First-principles data

Cs3NpO4(OH)2·3H2O (C2/c, #15) by r²SCAN -> frequency ω of the strongest infrared-active mode 3131 cm⁻¹, intensity of the strongest IR band 4120 km/mol, summed IR intensity ΣI_IR 16847 km/mol, maximum polar-mode LO frequency ωLO 3715 cm⁻¹
WZn2MgN4 (I-42m, #121), for T = 300 K by r²SCAN -> percentage ratio of third-order to harmonic forces under classical thermal sampling 15, % of heat-carrying phonon scattering from 4ph processes 5, tunnelling contribution as a percentage of thermal conductivity 0.00
Al5AgTe8 (P-42m, #111), negative charge carriers (e⁻) by HSE06 + spin-orbit coupling -> S at carrier concentration 1e+18 cm⁻³ and T = 900 K -679 μV/K, S at carrier concentration 1e+19 cm⁻³ and T = 900 K -481 μV/K, S at carrier concentration 1e+20 cm⁻³ and T = 900 K -289 μV/K, S at carrier concentration 1e+21 cm⁻³ and T = 900 K -125 μV/K
dehydroxylated pyrophyllite (Al2Si4O11) (P-1) by r2SCAN+rVV10 -> pressure coefficient of the highest-frequency mode 0.2 cm-1/GPa, mode gamma of the highest-energy phonon 0.01, smallest Gruneisen parameter of phonon modes at 50 cm-1 and above -4.8, B0 43 GPa